* Rb2Cd2OSe2 in C2/m: DFT-HSE06 unit-cell parameter a 13.25 Å, b-axis lattice constant 4.310 Å, lattice parameter c 7.944 Å, D_calc 4.884 g/cm^3, ⟨d_NN⟩ 2.528 Å, lattice angle β of the conventional cell 121.3 deg
* SrYAgSSe2 in Cmcm: DFT-r2SCAN unit-cell parameter a 4.160 Å, b-axis lattice constant 13.65 Å, lattice parameter c 10.41 Å, D_calc 5.330 g/cm^3, ⟨d_NN⟩ 2.691 Å, mean nearest-neighbour (NN) distance of yttrium for a coordination number of 6 2.882 Å
* PbClBr in Pnma: DFT-HSE06 unit-cell parameter a 7.898 Å, b-axis lattice constant 4.619 Å, lattice parameter c 9.501 Å
* In4NAs3 in P21, Pb replacing In (site 2 of 4), on 1 of 16 sublattice sites: DFT-r2SCAN unit-cell parameter a 7.204 Å, b-axis lattice constant 7.193 Å, lattice parameter c 7.113 Å, mean dopant–neighbour distance over the 2 closest atoms 2.681 Å, volume change per atom 1.339 %